Calculated properties

Formula & Symmetry & Case & Theory & Remark & Result \\
\hline
bare (001) face of silicon in its (2×1) phase & - & reaction Ge2H6(g) → Ge2H5* + H* (dissociative adsorption) at facing atoms of two dimer rows (bare Si and bare Si), cell area 2.36 nm² & r2SCAN+rVV10 & - & zero-point correction to the adsorption energy before reaction 0.00 eV \\
α-Al2O3 & R-3c & N on O's site next to Si on Al's site, charge +1, spin 1/2, about C1 symmetry, nucleus: O with 1 Si at 1.86 Å and 3 Al at 1.89 to 2.01 Å, 2.56 Å from the atom with the most spin & r2SCAN on HSE06 geometries & in a test radical the isotropic part was over 25% off the all-electron value & isotropic ¹⁷O hyperfine coupling a -9.17 MHz; axial ¹⁷O hyperfine coupling b (A∥ = a + 2b) -6.51 MHz \\
cuprite dicopper oxide & - & Sc(Cu), μi = μi(pure element) for every species & rev-vdW-DF2 with HSE06 band edges & not checked against measurements & formation energy with Fermi level in mid gap -3.05 eV; most stable charge with Fermi level in mid gap 2 e \\
moly disilicide & I4/mmm & H at a vacancy trap on the Si sublattice, H with 1 Mo and 4 Si neighbors & RPBE on rescaled r2SCAN geometries & not checked against measurements & binding energy of interstitial H to the vacancy (positive if they attract, without zero-point energy) 1.46 eV; binding energy of interstitial H to the vacancy (positive if they attract, with zero-point energy from r2SCAN) 1.53 eV \\
an extra N atom in amorphous Ta50N32O18 & - & in one cell, at the most stable site, with nearby atoms Ta 2.06, Ta 2.11, Ta 2.14, Ta 2.20 Å away, without zero-point energy & PBEsol on rescaled r2SCAN geometries & not checked against measurements; a cell of the glass isn't fully settled; a most stable site has a host atom moved to another place, and a lower one may have been missed; a learned potential made the glass & solution energy at the most stable site (per atom, from N2 gas) -2.56 eV \\
the reaction RuO(OH)* → RuO* + OH* on Al/Ru-terminated RuAl(110) & - & - & optB88-vdW//rev-vdW-DF2 & this method puts whole depositions too far uphill & reaction energy (each species adsorbed separately) 0.34 eV \\
RhCl(CO)2* → Rh(CO)2* + Cl* on Al/Rh-terminated RhAl(110) with 5.9 Cl/nm² preadsorbed & - & supercell area of 1.01 nm² & r2SCAN+rVV10//rev-vdW-DF2 & the same calculation in rev-vdW-DF2 missed its lab check on clean surfaces' barriers; an adsorbed state may be short-lived; the saddle has no imaginary mode on a rigid slab & activation barrier from the adsorbed reactant 0.02 eV \\
OH-terminated amorphous SiO2 (4.1 OH nm⁻²) & - & band of the symmetric C-H stretch of CH3 bonded to Si (2 modes per cell) at the reacting site after the step O-H* + SiMe3(OMe) → O-SiMe2(OMe)* + CH4, 1.5 nm² surface cell & r2SCAN+rVV10 & one small patch, and a learned potential made the glass; the product may have lower forms & mean length of the stretching bonds 1.094 Å; Cartesian force constant between the bond's two atoms (along the bond) 30.2 eV/Å² \\
indium gallium oxide (amorphous, 1 In per 2 Ga) & - & O atom (bonded to 2 In and 1 Ga at 1.89 to 2.10 Å), quenched structure 5, no defects & LAK on r2SCAN geometries & such values missed their lab check; a learned potential made the glass & quadrupole coupling C_Q of ¹⁷O 4.61 MHz \\
[AsO2(C3H2O4)(OH)]²⁻ anion in water & - & tetrahedral, singlet, ligand bound by 1 carboxyl O; ligand, in any protonation state: malonate & B3LYP-D4/C-PCM with 12 explicit outer waters & - & mean bond length from As to the ligand's carboxyl O 1.834 Å; mean bond length from As to oxo 1.659 Å; mean bond length from As to hydroxide 1.736 Å; number of hydrogen bonds donated to the outer waters 0.00; number of hydrogen bonds accepted from the outer waters 9 \\
IrCl3 adsorbed on C2H5-precovered Ir(111) with 4.8 C2H5 per nm² & - & supercell area of 1.03 nm² & rev-vdW-DF2 & - & net Bader charge on the adsorbate -0.62 e; work function change on adsorption 0.54 eV; highest harmonic wavenumber of the adsorbate 344 cm-1 \\
wurtzite AlN & P63mc & Pt on Al's site, charge +2, spin 1/2, about Cs symmetry, nucleus: Al with 4 N at 1.86 to 1.90 Å, 3.23 Å from the atom with the most spin, mean of 2 alike & DD-PBE0 on HSE06 geometries & - & quadrupole coupling eQVzz/h of ²⁷Al 5.85 MHz; net spin on the atom (in its Voronoi cell) 0.011 electrons \\
diamond (carbon) & - & Tc(C), charge +1, spin 1, about Td symmetry, nucleus: C with 4 C at 1.53 to 1.55 Å, 4.39 Å from the atom with the most spin, mean of 12 alike & r2SCAN on HSE06 geometries & in a test radical the isotropic part was over 25% off the all-electron value & isotropic ¹³C hyperfine coupling a 0.24 MHz; axial ¹³C hyperfine coupling b (A∥ = a + 2b) 0.22 MHz \\
vanadium mononitride & P-6m2 & fluorine diffusing interstitially, kick-out of N by F en route, slow direction, weak anisotropy & PBEsol + harmonic transition-state theory on rescaled r2SCAN geometries and vibrations & not checked against measurements; a lower path may have been missed; most of the impurity would be trapped at vacancies, so a measured diffusivity would be lower & log10 of the diffusivity in m²/s (100 °C) -56.8; log10 of the diffusivity in m²/s (400 °C) -34.0; log10 of the diffusivity in m²/s (800 °C) -23.4; activation energy of diffusion (Arrhenius slope at 400 °C) 3.80 eV; log10 of the diffusion prefactor D0 in m²/s (400 °C) -5.5 \\
Zr in place of one Mo atom 4.6 Å below the Mo(100) surface & - & - & rev-vdW-DF2 & this method missed its lab check on pure metals & substitution energy (Zr taken from solid Zr, Mo returned to solid Mo) 0.15 eV \\
Si4O5N2/Si(001) stack & - & Si atom (bonded to 1 P at 2.29 Å and 3 Si at 2.32 to 2.34 Å; bonded to the added P; 2.3 Å into the Si from the interface) at a Si dangling bond (backed by three Si, a model of the Pb1 centre) with P in place of the Si (charge 0; 0.9 Å into the Si from the interface) in a stack & PBEsol ΔSCF on HSE06 geometries & atoms' shifts narrowly missed their lab check; one small model of the interface; the frozen core made Si's shifts 12% too large in test molecules & core-level Si 2p binding-energy shift (relative to the same atom without the defect) 0.37 eV; initial-state part of the Si 2p shift (relative to the same atom without the defect) 0.40 eV; final-state (screening) part of the Si 2p shift (relative to the same atom without the defect) -0.03 eV \\